We ran HSE06 hybrid DFT on Mg5Mn2Se3Te4 in R3m, #160 and found that its density is 3.847 g/cm³, its mean distance to the nearest neighbour is 2.661 Å, its lattice constant a is 4.400 Å, its lattice constant c is 75.61 Å and its mean distance from the Mn site to its 4 nearest neighbours is 2.719 Å.

We ran DFT (PBEsol) on Ba2TiSnO6 in Fm-3m (-0.75% biaxial strain in the (001) plane) and found that its density is 6.796 g/cm³, its mean distance to the nearest neighbour is 2.149 Å, its shortest distance from Sn to its first shell of neighbours is 2.061 Å, its longest distance from Sn to its first shell of neighbours is 2.085 Å and its strain normal to the (001) plane is 0.514 %.

When Sr2Al2O5 in P4/mmm is calculated with r2SCAN meta-GGA, the density is 4.765 g/cm³, the mean distance to the nearest neighbour is 2.017 Å, the lattice constant a is 3.748 Å, the lattice constant c is 7.669 Å and the mean distance from the Al site to its 5 nearest neighbours is 1.878 Å.

When Mn5Ni in Amm2 is calculated with r2SCAN meta-GGA, the density is 8.891 g/cm³, the mean distance to the nearest neighbour is 2.414 Å, the lattice constant a is 3.937 Å, the lattice constant b is 2.449 Å, the lattice constant c is 12.91 Å and the mean distance from the Ni site to its 12 nearest neighbours is 2.452 Å.

We ran r2SCAN meta-GGA on ZrTiC in R3m, #160 and found that its density is 5.401 g/cm³, its mean distance to the nearest neighbour is 2.176 Å, its lattice constant a is 6.424 Å, its lattice constant c is 15.60 Å and its mean distance from the Zr site to its 3 nearest neighbours is 2.289 Å.

When Cd2Be3S5 in I-4m2, #119 is calculated with HSE06 hybrid DFT, the density is 3.758 g/cm³, the mean distance to the nearest neighbour is 2.217 Å, the lattice constant a is 3.644 Å, the lattice constant c is 27.43 Å and the mean distance from the S site to its 4 nearest neighbours is 2.292 Å.

We ran r2SCAN meta-GGA on Mo2NbGe2 in P4/mbm, #127 and found that its density is 9.073 g/cm³, its mean distance to the nearest neighbour is 2.611 Å, its lattice constant a is 6.945 Å, its lattice constant c is 3.264 Å and its mean distance from the Mo site to its 6 nearest neighbours is 2.611 Å.

When MnPd2In in Fm-3m, #225 (+3% (001) biaxial strain) is calculated with DFT (PBEsol), the density is 10.10 g/cm³, the mean distance to the nearest neighbour is 2.738 Å, the shortest distance from In to its first shell of neighbours is 2.738 Å, the longest distance from In to its first shell of neighbours is 2.738 Å and the strain normal to the (001) plane is -5.495 %.

We ran r2SCAN meta-GGA on Zr3Ge2SiN8 in R3m, #160 and found that its density is 5.684 g/cm³, its mean distance to the nearest neighbour is 1.931 Å, its lattice constant a is 6.184 Å, its lattice constant c is 14.79 Å and its mean distance from the Zr site to its 6 nearest neighbours is 2.187 Å.

We ran DFT (PBEsol) on CoCu3Ti3Al in C222, #21 and found that its density is 6.515 g/cm³, its mean distance to the nearest neighbour is 2.557 Å, its lattice constant a is 5.342 Å, its lattice constant b is 7.486 Å, its lattice constant c is 5.356 Å and its mean distance from the Cu site to its 12 nearest neighbours is 2.663 Å.

We ran DFT (PBEsol) on CaFeAgSi2 in I-4m2, #119 (remark: not the ground state) and found that its density is 5.120 g/cm³, its mean distance to the nearest neighbour is 2.559 Å, its lattice constant a is 4.098 Å, its lattice constant c is 10.04 Å and its mean distance from the Ag site to its 4 nearest neighbours is 2.433 Å.

We ran r2SCAN meta-GGA on Li2YScTe4 in Cmmm, #65 and found that its density is 5.048 g/cm³ and its mean distance to the nearest neighbour is 2.919 Å.

When Sc2Rh4ZnGe in R-3m, #166 is calculated with r2SCAN meta-GGA, the density is 9.013 g/cm³, the mean distance to the nearest neighbour is 2.652 Å, the lattice constant a is 4.369 Å, the lattice constant c is 21.38 Å and the mean distance from the Ge site to its 8 nearest neighbours is 2.655 Å.

We ran r2SCAN meta-GGA on HfMn2Ga5 in I4/mmm, #139 (opposite spins on successive (110) layers) and found that its density is 8.521 g/cm³ and its mean distance to the nearest neighbour is 2.630 Å.

When PbSnO3 in R-3 (at 6 GPa) is calculated with r2SCAN meta-GGA, the density is 8.264 g/cm³, the mean distance to the nearest neighbour is 2.094 Å and the shortest distance from Pb to another atom is 2.283 Å. Experiment gives PbSnO3 (phase not stated) at ambient pressure a density of 8.1 g/cm³.

We ran r2SCAN meta-GGA on V2O in P-3m1 and found that its density is 6.249 g/cm³, its mean distance to the nearest neighbour is 2.077 Å, its lattice constant a is 2.678 Å, its lattice constant c is 5.043 Å and its mean distance from the V site to its 3 nearest neighbours is 2.077 Å.

We ran DFT (PBEsol) on GdCu2P2 in I4/mmm, #139 and found that its density is 7.557 g/cm³, its mean distance to the nearest neighbour is 2.468 Å, its lattice constant a is 3.776 Å, its lattice constant c is 10.67 Å and its mean distance from the Cu site to its 4 nearest neighbours is 2.345 Å.

When Ta8Ge in I4/mmm, #139 is calculated with r2SCAN meta-GGA, the density is 15.84 g/cm³, the mean distance to the nearest neighbour is 2.823 Å, the lattice constant a is 9.635 Å, the lattice constant c is 3.434 Å and the mean distance from the Ge site to its 14 nearest neighbours is 3.009 Å.

We ran r2SCAN meta-GGA on Y2Si2O7 in Fd-3m, #227 (under uniaxial strain of +0.5% in the [110] direction) and found that its density is 5.154 g/cm³, its mean distance to the nearest neighbour is 1.896 Å, its shortest distance from Y to its first shell of neighbours is 2.083 Å, its longest distance from Y to its first shell of neighbours is 2.085 Å and its mean transverse strain is -0.127 %. As measured, unstrained Y2Si2O7 (phase not stated) has a density of 4.06 g/cm³.

We ran DFT (PBEsol) on KAg2TlSe2 in P-3m1 and found that its density is 6.645 g/cm³, its mean distance to the nearest neighbour is 2.834 Å, its lattice constant a is 4.460 Å, its lattice constant c is 8.952 Å and its mean distance from the K site to its 12 nearest neighbours is 3.498 Å.

When LaAlF6 in Fm-3m (-2% uniaxial strain along [110]) is calculated with HSE06 hybrid DFT, the density is 3.291 g/cm³, the mean distance to the nearest neighbour is 1.872 Å, the shortest distance from F to its first shell of neighbours is 1.806 Å, the longest distance from F to its first shell of neighbours is 1.810 Å and the mean transverse strain is 0.797 %.

When MgIr2CoC in P4/mmm is calculated with r2SCAN meta-GGA, the density is 12.54 g/cm³, the mean distance to the nearest neighbour is 2.151 Å, the lattice constant a is 4.028 Å, the lattice constant c is 3.916 Å and the mean distance from the Ir site to its 2 nearest neighbours is 2.014 Å.

When Mg2CrN3 in C2/c, #15 is calculated with r2SCAN meta-GGA, the density is 3.590 g/cm³, the mean distance to the nearest neighbour is 1.880 Å, the lattice constant a is 9.241 Å, the lattice constant b is 5.907 Å, the lattice constant c is 5.475 Å and the β of the conventional cell is 118.0 °.

We ran r2SCAN meta-GGA on Pb2FeNbO6 in Fm-3m, #225 (remark: not the ground state) and found that its density is 8.558 g/cm³, its mean distance to the nearest neighbour is 2.157 Å, its lattice constant a is 7.998 Å and its mean distance from the Fe site to its 6 nearest neighbours is 2.013 Å. Experiment gives PbNb0.5Fe0.5O3 (alloy, rhombohedral perovskite, R3m) a density of 8.47 g/cm³ (ceramic, 298 K, X-ray density, X-ray diffraction).

We ran r2SCAN meta-GGA on Sb2O2Se in Immm, #71 and found that its density is 5.682 g/cm³, its mean distance to the nearest neighbour is 2.375 Å, its lattice constant a is 3.833 Å, its lattice constant b is 4.143 Å, its lattice constant c is 13.05 Å and its mean distance from the O site to its 4 nearest neighbours is 2.303 Å.

When Mg4SSe3 in P3m1 is calculated with DFT (PBEsol), the density is 3.017 g/cm³, the mean distance to the nearest neighbour is 2.518 Å, the lattice constant a is 4.169 Å, the lattice constant c is 13.39 Å and the mean distance from the Mg site to its 4 nearest neighbours is 2.540 Å.

We ran DFT (PBEsol) on MgZrPdAg in F-43m, #216 and found that its density is 7.725 g/cm³, its mean distance to the nearest neighbour is 2.845 Å, its lattice constant a is 6.570 Å and its mean distance from the Ag site to its 8 nearest neighbours is 2.845 Å.

When NbMnRuGa in F-43m, #216 (-4.5% (001) biaxial strain) is calculated with DFT (PBEsol), the density is 9.950 g/cm³, the mean distance to the nearest neighbour is 2.591 Å, the shortest distance from Nb to its first shell of neighbours is 2.591 Å, the longest distance from Nb to its first shell of neighbours is 2.591 Å and the strain normal to the (001) plane is 6.088 %.

When Ag3Sn in P63/mmc is calculated with r2SCAN meta-GGA, the density is 9.723 g/cm³, the mean distance to the nearest neighbour is 2.957 Å, the lattice constant a is 6.017 Å, the lattice constant c is 4.819 Å and the shortest distance from Sn to another atom is 2.992 Å. Experiment gives it a = 2.98 Å (hcp). Experiment gives Ag3Sn (Cu3Ti type (oP8), Pmmn) a density of 9.93 g/cm³.

When WTi in Cmm2, #35 is calculated with r2SCAN meta-GGA, the density is 11.85 g/cm³, the mean distance to the nearest neighbour is 2.718 Å, the lattice constant a is 3.172 Å, the lattice constant b is 4.546 Å, the lattice constant c is 18.01 Å and the mean distance from the Ti site to its 8 nearest neighbours is 2.777 Å.

When Sc3Ag2Cu in P-3m1 is calculated with r2SCAN meta-GGA, the density is 6.037 g/cm³, the mean distance to the nearest neighbour is 2.866 Å, the lattice constant a is 4.753 Å, the lattice constant c is 11.64 Å and the mean distance from the Ag site to its first shell of neighbours is 3.044 Å.

We ran HSE06 hybrid DFT on Li8TiSnO8 in Amm2, #38 and found that its density is 3.174 g/cm³, its mean distance to the nearest neighbour is 1.905 Å, its lattice constant a is 6.231 Å, its lattice constant b is 8.007 Å, its lattice constant c is 7.340 Å and its mean distance from the Ti site to its 4 nearest neighbours is 1.823 Å.